1. tetragonal GeSi₃ [P4̄m2], Pb interstitial: the study of a defect in DD-RSH-CAM (with r2SCAN's lattice and size correction) donor ionisation energy EC − ED calculated with DD-RSH-CAM 0.26 eV, distance of the deepest charge transition level from the closer band edge, calculated with DD-RSH-CAM 0.26 eV
2. monoclinic Y₂GeO₅ (yttrium oxyorthogermanate) [C2/c]: HSE E_f -3.04 eV atom⁻¹
3. rutile titanium(IV) oxide: r2SCAN+U+rVV10 magnetic moment per atom 0.00 μB/atom
4. Y2InGe2 [Cmmm], (130) surface: r²SCAN work function φ 3.95 eV
5. tetragonal Pt₅ScGe(112) [P4/mmm]: r²SCAN work function φ 5.09 eV
6. monoclinic As₄Se₄ (arsenic monoselenide) [P2₁/c], (021) face: r2SCAN+rVV10 ionization energy 5.40 eV
7. Ca3(PO4)2 [R-3m]: r2SCAN+rVV10 E_f -3.19 eV atom⁻¹ [measured: Ca3(PO4)2 (trigonal, R3c): formation enthalpy -4125 kJ/mol]
8. Hf2WSi2 [P4/mbm]: r²SCAN atomic volume 16.5 Å^3/atom
9. tetragonal AlNdSrO₄ [I4mm]: r2SCAN+rVV10 (remark: 4f moments left out) magnetic moment per atom 0.00 μB/atom
10. Ruddlesden-Popper ZrBa₂O₄, substitutional Y impurity at the Zr site: the study of a defect (r2SCAN, against HSE06's band edges, with one trapped carrier's self-interaction removed) formation energy of the defect with the Fermi level at mid-gap, under growth conditions that favour it -0.50 eV
11. La4AuI5 [C2/m]: r2SCAN+rVV10 bulk modulus B 23 GPa
12. monoclinic Al₁₆Zn₁₅CdO₁₆N₁₆ [Cm]: r2SCANh atomic volume 11.1 Å^3/atom
13. monoclinic Rh₇Er₃P₄(112) [C2/m]: the study of adsorption in HSE06+D4 (starting from r2SCAN's structures) adsorption energy of hydrogen from HSE06 with the D4 dispersion correction -1.25 eV, CO adsorption energy (HSE06+D4) -2.44 eV, ΔΔE_ads(H − CO) with the D4-corrected HSE06 hybrid functional 1.19 eV
14. Y2Ga7 [P-3m1], (10-10) surface: RPBE (remark: on (10−10), next to Ga and Y) DFT-RPBE H₂ dissociation barrier starting from the gas-phase molecule 0.74 eV, RPBE energy of the H₂ dissociation transition state relative to the gas-phase molecule and clean surface 0.74 eV, RPBE dissociative adsorption energy of H₂ (adjacent fragments) 0.37 eV
15. Pa2CCl2 [R-3m]: r2SCAN+D4 E_f -1.47 eV atom⁻¹
16. SrCu2Ga3 [P6/mmm]: r2SCAN+rVV10 G 53 GPa, modulus of elasticity in tension 132 GPa
17. cubic strontium tin oxide [Pm3̄m]: DD-r2SCANH with spin-orbit coupling Eg^dir − Eg (DD-r2SCANH) 0.80 eV
18. monoclinic Au₃Pd₈ [C2/m]: r²SCAN computed VBM–CBM gap 0.00 eV
19. hexagonal Bi2Ge2Te5 [P-3m1], (0001) surface: r2SCAN+rVV10 ionization energy 5.20 eV
20. triclinic Mo₇RhSe₁₆ [P1]: r2SCAN+rVV10 G 28 GPa, modulus of elasticity in tension 70 GPa
21. hexagonal Ti₃GaN₂ [P6₃/mmc]: r2SCAN, for its lowest face specific surface energy 1.69 J m⁻², Φ 3.57 eV
22. orthorhombic NiFe₃P₂ [Pmc2₁]: r²SCAN E_f -0.32 eV atom⁻¹
23. rock-salt ScN [Fm-3m]: HSE E_f -2.07 eV atom⁻¹ [measured: formation enthalpy -75 kcal/mol (298 K)]
24. monoclinic In₃AsSe₃ [Cm]: HSE computed lowest direct bandgap 0.93 eV, computed Eg^SOC 0.90 eV
25. Pb23ZnO24 [Amm2]: HSE06+D3 computed VBM–CBM gap 1.88 eV
26. monoclinic Hg₃Te₂Se [Cc]: r²SCAN E_f -0.21 eV atom⁻¹
27. Al4SiC4 [P63mc]: r²SCAN magnetic moment per atom 0.00 μB/atom
28. ScCo2 [Fd-3m], neutral Sc vacancy, Sc-rich: r²SCAN ΔEf 2.30 eV
29. defect chalcopyrite zinc selenogallate: HSE computed VBM–CBM gap 2.49 eV [measured: band gap 2.2 eV (defect chalcopyrite, 298 K, approximate)]
30. monoclinic ZnNa₂Ge₃ [Cm]: r2SCAN+rVV10 G 27 GPa, modulus of elasticity in tension 67 GPa
31. Mn2Ge3O8 [C2/m]: r²SCAN E_f -1.87 eV atom⁻¹
32. NaPrMo2O8 [I-4]: HSE (remark: 4f levels left out) computed VBM–CBM gap 4.90 eV